Computed values

kappa-phase Hf9Mo4B / DFT-r2SCAN / states at the Fermi level per eV per atom of its element (Hf 5d) 0.51 / states at the Fermi level per eV per atom of its element (Mo 4d) 0.52 / states at the Fermi level per eV per atom of its element (B 2p) 0.30
Zr2MnAg [P4/mmm] / DFT-r2SCAN / states at the Fermi level per eV per atom of its element (Zr 4d) 0.85 / states at the Fermi level per eV per atom of its element (Mn 3d) 0.27 / states at the Fermi level per eV per atom of its element (Ag 4d) 0.053
Ca3Pd7Ga2 [R-3m] / DFT-r2SCAN / states at the Fermi level per eV per atom of its element (Ca 3d) 0.23 / states at the Fermi level per eV per atom of its element (Pd 4d) 0.16 / states at the Fermi level per eV per atom of its element (Ga 4s) 0.053 / states at the Fermi level per eV per atom of its element (Ga 4p) 0.47
Y2Zn3Ge [Fmmm] / DFT-r2SCAN / states at the Fermi level per eV per atom of its element (Y 4d) 1.26 / states at the Fermi level per eV per atom of its element (Zn 3d) 0.017 / states at the Fermi level per eV per atom of its element (Ge 4s) 0.009 / states at the Fermi level per eV per atom of its element (Ge 4p) 0.14
tetragonal PdO [P42/mmc] / DFT-r2SCAN / states at the Fermi level per eV per atom of its element (Pd 4d) 0.27 / states at the Fermi level per eV per atom of its element (O 2p) 0.069
Y6Ag2Zn [Immm] / DFT-r2SCAN / states at the Fermi level per eV per atom of its element (Y 4d) 1.09 / states at the Fermi level per eV per atom of its element (Ag 4d) 0.060 / states at the Fermi level per eV per atom of its element (Zn 3d) 0.016
La3Au4Ge2 [C2/m, #12] / DFT-r2SCAN / states at the Fermi level per eV per atom of its element (La 5d) 0.35 / states at the Fermi level per eV per atom of its element (La 4f) 0.054 / states at the Fermi level per eV per atom of its element (Au 5d) 0.030 / states at the Fermi level per eV per atom of its element (Ge 4s) 0.010 / states at the Fermi level per eV per atom of its element (Ge 4p) 0.17
Sc3Ir2Zn3 [P-62m, #189] / DFT-r2SCAN / states at the Fermi level per eV per atom of its element (Sc 3d) 0.98 / states at the Fermi level per eV per atom of its element (Ir 5d) 0.48 / states at the Fermi level per eV per atom of its element (Zn 3d) 0.012